First-principles data

[transition-state theory on r²SCAN+rVV10 (no better than guessing on published processes)] W(110) (bare) versus the hydroxylated monoclinic ZrO2(-111) surface (4.5 bridging OH groups per nm²), initial uptake of tetrakis(dimethylamido)hafnium after the inhibitor butanal (100 Pa; a layer with a one-molecule gap in each cell wherever it stays), precursor gas at 10 Pa (remark: this method missed its lab check on sticking probabilities; first steps on ideal surfaces, not a film's selectivity; the limits are for a further step that takes 1 s or no time; this approach missed its lab check on selectivity; uptake on W(110) may be too high; uptake on ZrO2 is rough): lower bound on log10(r_uptake on W(110) / r_uptake on ZrO2) at 150 °C = -4.1, lower bound on log10(r_uptake on W(110) / r_uptake on ZrO2) at 250 °C = -5.4, lower bound on log10(r_uptake on W(110) / r_uptake on ZrO2) at 350 °C = -6.2, upper limit of the log10 uptake-rate ratio W(110)/ZrO2 at 150 °C = -1.2, upper limit of the log10 uptake-rate ratio W(110)/ZrO2 at 250 °C = -3.0, upper limit of the log10 uptake-rate ratio W(110)/ZrO2 at 350 °C = -4.3